Simulation summary

At the transition-state theory on optB88-vdW//r²SCAN+rVV10 (no better than guessing on published processes) level, the initial uptake of HfCl4 after the inhibitor dichlorodimethylsilane (100 Pa; a full layer wherever it stays) on bare W(110) versus amorphous SiO2 with 4.1 OH per nm² (precursor at 10 Pa) (remark: r2SCAN+rVV10 missed its lab check on sticking probabilities; first steps on ideal surfaces, not a film's selectivity; one patch of a glass that a learned potential made; the limits are for a further step that takes 1 s or no time; the slab has a lower form; this approach missed its lab check on selectivity; uptake on W(110) is rough) shows a lower limit of log10 of the uptake-rate ratio W(110)/SiO2 at 150 °C of -8.9, a lower limit of log10 of the uptake-rate ratio W(110)/SiO2 at 250 °C of -10.6, a lower limit of log10 of the uptake-rate ratio W(110)/SiO2 at 350 °C of -6.5, an upper bound of log_10(r_W(110)/r_SiO2), r = uptake rate, at 150 °C of 0.0, an upper bound of log_10(r_W(110)/r_SiO2), r = uptake rate, at 250 °C of 0.0 and an upper bound of log_10(r_W(110)/r_SiO2), r = uptake rate, at 350 °C of 5.2.